r²SCAN run on amorphous In-Ga-Zn oxide (In:Ga:Zn = 1:1:2), Zn atom (bonded to 4 O; 2.75 Å from the defect) at interstitial H (charge -1; as a hydroxyl; nearest metals Zn at 2.3 Å, Zn at 2.4 Å, In at 2.5 Å, Zn at 2.8 Å and Zn at 3.1 Å) (remark: not checked against measurements; a learned potential made the glass; metals trap two of the electrons, and in HSE06 such forms are almost never as stable as charge +1; without the cell's charged background, about 0.2 eV higher per unit of positive charge; with the core hole its sign may differ) finished: initial-state contribution to the Zn 1s binding energy shift from the average over Zn atoms in the defect-free film = -0.16 eV, initial-state contribution to the Zn 1s binding energy shift, referenced to the same atom with no defect present = -0.04 eV
r²SCAN run on melt-quenched amorphous InGaZnO4 (quench rate 3 K/ps), Zn atom (bonded to 4 O; 3.31 Å from the defect) at interstitial H (charge -1; as H on metal; nearest metals Ga at 1.6 Å, In at 2.1 Å, Zn at 2.6 Å, Zn at 3.2 Å and Zn at 3.3 Å) (remark: not checked against measurements; a learned potential made the glass; usually not the lowest form at this charge; includes a lasting rearrangement of the glass; without the cell's charged background, about 0.2 eV higher per unit of positive charge; with the core hole its sign may differ) finished: initial-state contribution to the Zn 1s binding energy shift from the average over Zn atoms in the defect-free film = -0.27 eV, initial-state contribution to the Zn 1s binding energy shift, referenced to the same atom with no defect present = 0.04 eV
r²SCAN run on amorphous In-Ga-Zn-O (In:Ga:Zn = 1:1:4), Zn atom (neighbours O at 2.02, 2.04, 2.08, 2.13, 2.35 and 2.36 Å; nearest metal Zn at 2.71 Å; 2.47 Å from the defect) at interstitial H (charge +1; as a hydroxyl; nearest metals Zn at 2.4 Å, Zn at 2.4 Å, Zn at 2.5 Å, Zn at 2.7 Å and Zn at 2.8 Å) (remark: not checked against measurements; a learned potential made the glass; without the cell's charged background, about 0.2 eV higher per unit of positive charge; with the core hole its sign may differ) finished: initial-state contribution to the Zn 1s binding energy shift from the average over Zn atoms in the defect-free film = -0.53 eV, initial-state contribution to the Zn 1s binding energy shift, referenced to the same atom with no defect present = -0.32 eV
r²SCAN run on amorphous In-Ga-Zn-O (In:Ga:Zn = 2:1:3), Zn atom (bonded to 4 O; to 5 O without the defect; 2.34 Å from the defect) at interstitial H (charge +1; as a hydroxyl; nearest metals Zn at 2.3 Å, Zn at 2.3 Å, Zn at 2.7 Å, Zn at 2.7 Å and Ga at 2.8 Å) (remark: not checked against measurements; a learned potential made the glass; without the cell's charged background, about 0.2 eV higher per unit of positive charge; with the core hole its sign may differ) finished: initial-state contribution to the Zn 1s binding energy shift from the average over Zn atoms in the defect-free film = -0.29 eV, initial-state contribution to the Zn 1s binding energy shift, referenced to the same atom with no defect present = 0.14 eV
r²SCAN run on a-InZnO (In:Zn = 1:3), Zn atom (bonded to 5 O; 3.85 Å from the defect) at interstitial H (charge -1; as a hydroxyl; nearest metals Zn at 2.2 Å, Zn at 2.4 Å, Zn at 2.4 Å, In at 2.6 Å and Zn at 2.7 Å) (remark: not checked against measurements; a learned potential made the glass; it may ionize in a larger cell; metals trap two of the electrons, and in HSE06 such forms are almost never as stable as charge +1; includes a lasting rearrangement of the glass; without the cell's charged background, about 0.2 eV higher per unit of positive charge; with the core hole its sign may differ) finished: initial-state contribution to the Zn 1s binding energy shift from the average over Zn atoms in the defect-free film = -0.17 eV, initial-state contribution to the Zn 1s binding energy shift, referenced to the same atom with no defect present = 0.24 eV
r²SCAN run on amorphous In-Ga-Zn-O (In:Ga:Zn = 1:3:6), Zn atom (bonded to 4 O; 3.97 Å from the defect) at interstitial H (charge -1; as H on metal; nearest metals Ga at 1.6 Å, Zn at 2.1 Å, In at 2.7 Å, Zn at 3.2 Å and Ga at 3.3 Å) (remark: not checked against measurements; a learned potential made the glass; usually not the lowest form at this charge; includes a lasting rearrangement of the glass; without the cell's charged background, about 0.2 eV higher per unit of positive charge; with the core hole its sign may differ) finished: initial-state contribution to the Zn 1s binding energy shift from the average over Zn atoms in the defect-free film = -0.28 eV, initial-state contribution to the Zn 1s binding energy shift, referenced to the same atom with no defect present = -0.01 eV
r²SCAN run on a-InZnO (In:Zn = 1:5), Zn atom (bonded to 3 O; 2.44 Å from the defect) at interstitial H (charge -1; as a hydroxyl; nearest metals Zn at 2.3 Å, Zn at 2.4 Å, Zn at 2.4 Å, Zn at 2.5 Å and In at 2.8 Å) (remark: not checked against measurements; a learned potential made the glass; it may ionize in a larger cell; metals trap two of the electrons, and in HSE06 such forms are almost never as stable as charge +1; without the cell's charged background, about 0.2 eV higher per unit of positive charge; with the core hole its sign may differ) finished: initial-state contribution to the Zn 1s binding energy shift from the average over Zn atoms in the defect-free film = 0.94 eV, initial-state contribution to the Zn 1s binding energy shift, referenced to the same atom with no defect present = -0.09 eV
r²SCAN run on a-InZnO (In:Zn = 1:1), Zn atom (bonded to 5 O; 3.69 Å from the defect) at an O vacancy holding one H (charge -1; as H on metal; the missing O was bonded to 1 In and 3 Zn; nearest metals Zn at 1.8 Å, Zn at 2.1 Å, In at 2.2 Å, Zn at 2.4 Å and Zn at 3.3 Å) (remark: not checked against measurements; a learned potential made the glass; it may ionize in a larger cell; metals trap two of the electrons, and in HSE06 such forms are almost never as stable as charge +1; without the cell's charged background, about 0.2 eV higher per unit of positive charge; with the core hole its sign may differ) finished: initial-state contribution to the Zn 1s binding energy shift from the average over Zn atoms in the defect-free film = -0.29 eV, initial-state contribution to the Zn 1s binding energy shift, referenced to the same atom with no defect present = 0.09 eV
r²SCAN run on amorphous Ga-Zn oxide (Ga:Zn = 1:1), Zn atom (bonded to 4 O; 3.78 Å from the defect) at an O vacancy holding one H (charge -1; as H on metal; the missing O was bonded to 2 Ga and 2 Zn; nearest metals Ga at 1.3 Å, Zn at 1.8 Å, Zn at 2.1 Å, Zn at 3.2 Å and Zn at 3.4 Å) (remark: not checked against measurements; a learned potential made the glass; metals trap two of the electrons, and in HSE06 such forms are almost never as stable as charge +1; without the cell's charged background, about 0.2 eV higher per unit of positive charge; with the core hole its sign may differ) finished: initial-state contribution to the Zn 1s binding energy shift from the average over Zn atoms in the defect-free film = -0.42 eV, initial-state contribution to the Zn 1s binding energy shift, referenced to the same atom with no defect present = 0.04 eV
r²SCAN run on amorphous In-Ga-Zn oxide (In:Ga:Zn = 4:2:3), Zn atom (with a share of the trapped electrons; neighbours O at 1.91, 1.91 and 2.11 Å; nearest metal In at 2.70 Å; 3.77 Å from the defect) at interstitial H (charge -1; as a hydroxyl; nearest metals In at 2.4 Å, In at 2.5 Å, Ga at 2.9 Å, Ga at 2.9 Å and In at 3.1 Å) (remark: not checked against measurements; a learned potential made the glass; it may ionize in a larger cell; metals trap two of the electrons, and in HSE06 such forms are almost never as stable as charge +1; includes a lasting rearrangement of the glass; without the cell's charged background, about 0.2 eV higher per unit of positive charge; with the core hole its sign may differ) finished: initial-state contribution to the Zn 1s binding energy shift from the average over Zn atoms in the defect-free film = 0.37 eV, initial-state contribution to the Zn 1s binding energy shift, referenced to the same atom with no defect present = 0.73 eV
r²SCAN run on a-GaZnO (Ga:Zn = 1:5), Zn atom (bonded to 4 O; 3.67 Å from the defect) at interstitial H (charge -1; as a hydroxyl; nearest metals Zn at 2.4 Å, Zn at 2.4 Å, Zn at 2.6 Å, Zn at 2.6 Å and Zn at 3.3 Å) (remark: not checked against measurements; a learned potential made the glass; it may ionize in a larger cell; metals trap two of the electrons, and in HSE06 such forms are almost never as stable as charge +1; includes a lasting rearrangement of the glass; without the cell's charged background, about 0.2 eV higher per unit of positive charge; with the core hole its sign may differ) finished: initial-state contribution to the Zn 1s binding energy shift from the average over Zn atoms in the defect-free film = 0.24 eV, initial-state contribution to the Zn 1s binding energy shift, referenced to the same atom with no defect present = -0.03 eV
r²SCAN run on a-GaZnO (Ga:Zn = 1:2), Zn atom (bonded to 4 O; 3.35 Å from the defect) at interstitial H (charge -1; as H on metal; nearest metals Zn at 1.6 Å, Zn at 1.8 Å, Zn at 2.8 Å, Zn at 3.2 Å and Ga at 3.3 Å) (remark: not checked against measurements; a learned potential made the glass; usually not the lowest form at this charge; includes a lasting rearrangement of the glass; without the cell's charged background, about 0.2 eV higher per unit of positive charge; with the core hole its sign may differ) finished: initial-state contribution to the Zn 1s binding energy shift from the average over Zn atoms in the defect-free film = -0.01 eV, initial-state contribution to the Zn 1s binding energy shift, referenced to the same atom with no defect present = -0.15 eV
r²SCAN run on amorphous In-Ga-Zn oxide (In:Ga:Zn = 1:4:1), Zn atom (bonded to 4 O; 2.91 Å from the defect) at an O vacancy holding one H (charge -1; as H on metal; the missing O was bonded to 1 In and 2 Ga; nearest metals Ga at 1.5 Å, In at 1.6 Å, Ga at 2.3 Å, Ga at 3.3 Å and Zn at 3.6 Å) (remark: not checked against measurements; a learned potential made the glass; metals trap two of the electrons, and in HSE06 such forms are almost never as stable as charge +1; without the cell's charged background, about 0.2 eV higher per unit of positive charge; with the core hole its sign may differ) finished: initial-state contribution to the Zn 1s binding energy shift from the average over Zn atoms in the defect-free film = -0.18 eV, initial-state contribution to the Zn 1s binding energy shift, referenced to the same atom with no defect present = 0.06 eV
r²SCAN run on amorphous In-Ga-Zn-O (In:Ga:Zn = 5:1:3), Zn atom (neighbours O at 1.82, 1.84 and 1.99 Å; nearest metal Ga at 2.78 Å; 2.66 Å from the defect) at an O vacancy (charge +2; the missing O was bonded to 1 Ga and 2 Zn; nearest metals Zn at 2.4 Å, Ga at 2.5 Å, Zn at 2.7 Å, Zn at 3.0 Å and Zn at 3.4 Å) (remark: not checked against measurements; a learned potential made the glass; includes a lasting rearrangement of the glass; without the cell's charged background, about 0.2 eV higher per unit of positive charge; with the core hole its sign may differ) finished: initial-state contribution to the Zn 1s binding energy shift from the average over Zn atoms in the defect-free film = 0.97 eV, initial-state contribution to the Zn 1s binding energy shift, referenced to the same atom with no defect present = 1.11 eV
r²SCAN run on a-InZnO (In:Zn = 1:2), Zn atom (with a share of the trapped electrons; neighbours O at 1.95, 1.96 and 2.07 Å; nearest metal In at 2.58 Å; 3.04 Å from the defect) at interstitial H (charge -1; as a hydroxyl; nearest metals Zn at 2.3 Å, Zn at 2.4 Å, Zn at 2.5 Å, In at 2.8 Å and Zn at 3.0 Å) (remark: not checked against measurements; a learned potential made the glass; metals trap two of the electrons, and in HSE06 such forms are almost never as stable as charge +1; without the cell's charged background, about 0.2 eV higher per unit of positive charge; with the core hole its sign may differ) finished: initial-state contribution to the Zn 1s binding energy shift from the average over Zn atoms in the defect-free film = 0.58 eV, initial-state contribution to the Zn 1s binding energy shift, referenced to the same atom with no defect present = 0.78 eV
r²SCAN run on amorphous In-Ga-Zn oxide (In:Ga:Zn = 5:1:6), Zn atom (bonded to 4 O; 3.59 Å from the defect) at interstitial H (charge -1; as H on metal; nearest metals Zn at 1.7 Å, Zn at 1.8 Å, Zn at 2.7 Å, Zn at 3.1 Å and Zn at 3.2 Å) (remark: not checked against measurements; a learned potential made the glass; usually not the lowest form at this charge; without the cell's charged background, about 0.2 eV higher per unit of positive charge; with the core hole its sign may differ) finished: initial-state contribution to the Zn 1s binding energy shift from the average over Zn atoms in the defect-free film = 0.08 eV, initial-state contribution to the Zn 1s binding energy shift, referenced to the same atom with no defect present = 0.00 eV